Simulation summary

Task: estimate the r2SCAN+SOC result for tetragonal Al1 Hg2 In3 Y6 (I4mm, No. 107).
Answer: formation enthalpy -0.62 eV per atom

Task: estimate the optB86b-vdW result for NiAu2In4 (R-3m) (remark: doubtful: it includes the strain energy of another functional's geometry).
Answer: formation enthalpy -0.15 eV per atom

Task: estimate the GGA-PBEsol result for rhombohedral Ca2 Pt1 Se1 (R-3m, No. 166).
Answer: formation enthalpy -1.24 eV per atom

Q: What does vdW-DF2 give for cubic C8 Pb1 Si7 (F-43m, No. 216)?
A: The formation enthalpy is 0.08 eV per atom.

Q: What does MS2 give for trigonal S1 Se3 Tl2 Y2 (P3m1, No. 156) (remark: doubtful: it includes the strain energy of another functional's geometry)?
A: The formation enthalpy is -1.48 eV per atom.

Task: estimate the HSE result for cubic K1 Na1 P1 Rb1 (F-43m, No. 216).
Answer: formation enthalpy -0.21 eV per atom

Q: What does GGA-PBEsol give for tetragonal Al2 Cd1 Co3 (P4/mmm, No. 123)?
A: The formation enthalpy is -0.29 eV per atom.

Task: estimate the rMS-RPBEl result for cubic Ru1 Ta1 V2 (F-43m, No. 216).
Answer: formation enthalpy -0.28 eV per atom

Q: What does r2SCAN-L give for trigonal Ge1 Li1 P1 (P3m1, No. 156)?
A: The formation enthalpy is -0.33 eV per atom.

Q: What does optB86b-vdW give for Ti3GeTe8 (P2) (remark: doubtful: it includes the strain energy of another functional's geometry)?
A: The formation enthalpy is -0.43 eV per atom.

Q: What does OFR2 give for tetragonal Cd1 Mg2 Se4 Zn1 (P-4m2, No. 115)?
A: The formation enthalpy is -1.00 eV per atom.

Task: estimate the HSE result for orthorhombic Cr3 Nb1 (Immm, No. 71).
Answer: formation enthalpy 0.88 eV per atom

Task: estimate the MACE-MPA-0 (machine-learned potential) result for tetragonal Al2 B1 Ir2 La1 (P4/mmm, No. 123).
Answer: formation enthalpy -0.70 eV per atom

Q: What does HSE give for Mg2Pb2SSe3 (P3m1)?
A: The formation enthalpy is -0.90 eV per atom.

Task: estimate the WC result for Sc3RuCu2 (P4/mmm).
Answer: formation enthalpy -0.42 eV per atom

Task: estimate the PET-OMAD-S (machine-learned potential) result for monoclinic Br1 Cl1 Pb3 S2 (Cm, No. 8).
Answer: formation enthalpy -0.77 eV per atom